First-principles data

At the PBE0-D3(BJ) level, the gas-phase reaction SiMe3(NHEt) → SiHMe3 + HN=CHMe shows an imaginary frequency of the transition state (absolute value) of 639 cm-1, a breaking C-H bond length in the transition state of 1.442 Å, a breaking Si-N bond length in the transition state of 2.207 Å and a forming Si-H bond length in the transition state of 1.627 Å.

According to r²SCAN, a Si dangling bond back-bonded to three Si atoms near the Al2O3/Si(001) interface (0.6 Å into the silicon from its lower (001) interface with Al2O3 (interface 2)) (remark: one site in one model; one charge is only metastable; the same calculation in HSE06 failed its lab check) has an energy of the +1/0 charge transition level above the valence-band maximum of silicon of -0.25 eV.

At the LAK on r2SCAN geometries level, an O atom (neighbours Ga at 1.89 Å (which has 4 O), Zn at 2.05 Å (4 O), In at 2.15 Å (5 O), In at 2.33 Å (4 O); 3.13 Å from the defect) at an O vacancy (charge +1; the missing O was bonded to 2 In and 2 Zn; nearest metals In at 1.8 Å, In at 2.1 Å, Zn at 2.2 Å, Zn at 2.3 Å and Ga at 3.4 Å) in low-density a-InGaZnO4 (ρ = 5.24 g/cm³) (remark: a learned potential made the glass; this form is never the stable one in HSE06) shows a l = 0 component of the spin population in the atom's PAW augmentation sphere of 0.004 electrons and a p contribution to the atom's net spin in its projector augmented-wave (PAW) sphere of 0.050 electrons.

According to RPBE, MeSH adsorbed on Mo(110), with half a layer of O in threefold hollows (2×1) (non-dissociative adsorption, θ = 0.89 nm⁻²) (remark: at best metastable, as a reacted form is lower in r2SCAN+rVV10) has a shortest interfacial S-Mo bond, adsorbate S to substrate Mo of 2.68 Å.

At the r2SCAN+rVV10 level, a free-standing wurtzite (P6_3mc) AlN(0001) slab with 7 cation layers (bare surfaces) (remark: not checked against measurements; unsure, as the film's gap is nearly or fully closed in r2SCAN+rVV10; includes the effect of the field from its faces' net charge; it may have no barrier to the lower form; only metastable) shows a slab energy in excess of the bulk crystal divided by the total area of both surfaces of 4.052 J/m^2, an excess energy over wurtzite bulk (P63mc) of 602.1 meV per cation and an energy relative to the most stable structure found for this film of 48 meV per cation.

At the RPBE-D3//r2SCAN+rVV10 level, F2 on an isolated h-BN monolayer (no support) (coverage 0.74 per nm², reacted: split into F (on N) and F (on B), 1 F-F bond opened) (remark: not checked against measurements; other products may be lower) shows an energy change on reactive adsorption of the gas-phase molecule (negative if exothermic) of -1.43 eV.

According to HSE, interstitial Cr inside the layer in free-standing monolayer 2H-WSe2 (remark: the same atoms are lower as another defect; such values missed their lab check) has an E(0/-) - E_VBM of 1.75 eV, an E_CBM - E(0/-) of 0.33 eV and a charge-state transition energy E(0/-1) on the absolute vacuum scale of -3.72 eV.

At the transition-state theory on HSE06-D3(BJ)//r2SCAN+rVV10 level, the reaction O-[C3H9Si]* + HfCp2Me2 → O-Hf(C5H5)2Me* + [C3H9Si]Me (HfCp2Me2 = bis(cyclopentadienyl)dimethylhafnium) at a full inhibitor layer of (dimethylamino)trimethylsilane (bound by SiMe3(NMe2) + H* → SiC3H9* + C2H7N; 2.8 per nm²), less one molecule per cell, on a-SiO2 with an OH site density of 4.1 sites/nm² (at a gas pressure of 10 Pa, in a 1.45 nm² simulation cell) (remark: not checked against measurements; an unconfirmed saddle; one patch of a glass that a learned potential made; the separated products may be too high; the slab has a lower form; with estimated vibrations) shows a log10 of the net rate per site in s⁻¹ at 150 °C, ignoring competing reactions of -18.0, a log10 of the net rate per site in s⁻¹ at 250 °C, ignoring competing reactions of -15.1 and a log10 of the net rate per site in s⁻¹ at 350 °C, ignoring competing reactions of -13.0.

At the r2SCAN+rVV10 level, anatase TiO2 with 1 Ga for Ti and 1 interstitial H in 8 formula units (lowest arrangement found, stress-free, space group P1, the ideal anatase cell's axes a ≤ b) (remark: not checked against measurements; includes local shifts around the defects) shows a mean Ti polar displacement along the a axis of 0.020 Å, an average b-axis polar displacement of titanium atoms of 0.012 Å, an avg. Ti polar shift ∥ c of 0.031 Å and a P_ion (formal charges) of 4.6 μC cm⁻².

According to HSE06 on r2SCAN geometries, an O atom (neighbours Zn at 1.90 Å (which has 4 O), Zn at 1.95 Å (4 O), Zn at 1.97 Å (4 O), Zn at 2.10 Å (4 O); 3.32 Å from the defect) at an O vacancy holding one H (charge 0; as H on metal; the missing O was bonded to 4 Zn; nearest metals Zn at 1.5 Å, Zn at 2.3 Å, Zn at 2.9 Å, Zn at 3.1 Å and Zn at 3.2 Å) in amorphous In-Ga-Zn oxide (In:Ga:Zn = 1:1:4) (remark: not checked against measurements; a learned potential made the glass; it may ionize in a larger cell; this form is never the stable one in HSE06) has an isotropic ¹⁷O hyperfine constant a_iso of -48.6 MHz, a principal value of A(¹⁷O) with the smallest magnitude of -42.4 MHz, a ¹⁷O hyperfine tensor eigenvalue of second-largest magnitude of -42.6 MHz and a largest-magnitude ¹⁷O A-tensor principal component of -60.9 MHz.

According to TASK on r2SCAN+rVV10 geometries, the ZrB2(0001)/w-Al0.75Sc0.25N(0001)/ZrB2(0001) junction in short circuit with Zr termination of both electrodes (8-cation-layer monodomain film, minority cations ordered in zigzag chains, sharp interfaces, AlB2-structure ZrB2 electrodes strained to the film lattice) (remark: the same calculation in HSE06 missed its lab check; carriers spilled into the film in r2SCAN+rVV10, so barriers and fields reflect a pinned band edge, not the interface) has an EC − EF at the interface that the polarisation points away from of 0.14 eV, a Φn (P pointing toward the interface) of 2.34 eV, an EF − EV at the interface that the polarisation points away from of 4.80 eV and a hole SBH at the interface on the head side of the polarization vector of 2.60 eV.

According to PBEsol + Boltzmann transport with a constant mean free path, CrB-type YSi [Cmcm] (r2SCAN structure, axes c < a < b) (remark: the same calculation in r2SCAN missed its lab check; so anisotropic that a polycrystal's value can lie far from the mean) has an ordinary Hall coefficient R0 at 295 K in a weak field parallel to a (negative for electron-like carriers) of 0.284 ×10⁻¹⁰ m³/C, an ordinary low-field Hall coefficient RH for B ∥ b at 295 K (negative for electrons) of 1.88 ×10⁻¹⁰ m³/C, a 295 K low-field ordinary Hall coefficient (B along c, electrons negative, holes positive) of -0.290 ×10⁻¹⁰ m³/C and an orientationally averaged weak-field ordinary Hall coefficient at 295 K of 0.626 ×10⁻¹⁰ m³/C.

At the r2SCAN+rVV10//rev-vdW-DF2 level, the reaction Hacac* → acac* + H* on Si-terminated PtSi(011) (axes b < a < c) (Hacac: acetylacetone (enol), acac: acetylacetonate) (remark: the same calculation in rev-vdW-DF2 missed its lab check) shows an activation energy from the adsorbed reactant of 1.14 eV and an Ea,app (from the gas-phase reactant) of -1.27 eV.

At the scalar-relativistic r2SCAN level, an isolated neutral He–Co atom pair (most stable electronic state found) shows a HOMO level at 0.6 Å separation of -5.47 eV, a HOMO level at 0.7 Å separation of -5.28 eV, a HOMO level at 0.8 Å separation of -5.11 eV, a HOMO level at 0.9 Å separation of -4.89 eV, a HOMO level at 1 Å separation of -4.61 eV and a HOMO level at 1.1 Å separation of -4.42 eV.

At the RPBE + defect scattering theory level, a substitutional W dopant (WTa) in tantalum (Ta) [Im-3m] shows a specific residual resistivity (dilute limit) of 0.570 μΩ cm per at.%.

According to PBEsol ΔSCF on HSE06 geometries, an O atom (bonded to 1 H at 0.98 Å and 2 Al at 1.80 to 1.81 Å; bonded to the added H; 0.5 Å into the amorphous SiO2 from the interface) at interstitial H (charge +1; 1.5 Å into the amorphous SiO2 from the interface) in a stack of a-Al2O3/a-SiO2 stack (remark: atoms' shifts narrowly missed their lab check; one small model of the interface; includes a wider rearrangement of the stack) has an O 1s CLS vs. the same atom with the defect absent of 1.74 eV, an initial-state contribution to the O 1s core-level shift relative to the same atom without the defect of 1.22 eV and an O 1s ΔBE, final-state part (with defect minus without, same atom) of 0.52 eV.